First-principles data

HSE12s run on orthorhombic YTiCu6 [Pmm2] finished: volume = 14.9 Å³ per atom
DFT (r2SCAN) run on rhombohedral Sr2LaRh [R3m] finished: volume = 40.7 Å³ per atom
PET-OMat-S (machine-learned potential) run on WTiSiC3 [P3m1] finished: volume = 12.3 Å³ per atom
rVV10 run on trigonal SbSe2 [P-3m1] (remark: doubtful: it relaxed to a cell whose proportions differ from the given one's by over 8%) finished: volume = 26.9 Å³ per atom
PET-MAD-S 1.6 (machine-learned potential) run on rhombohedral Sc4Rh2AuCu [R-3m] finished: volume = 17.3 Å³ per atom
DFT (PBEsol) run on rhombohedral NaDySe2 [R-3m] finished: volume = 24.9 Å³ per atom
DFT (PBEsol) run on orthorhombic CuGa2PSeS [C2221] finished: volume = 19.9 Å³ per atom
DFT (PBEsol) run on tetragonal LaCuAuGe2 [I-4m2] finished: volume = 19.0 Å³ per atom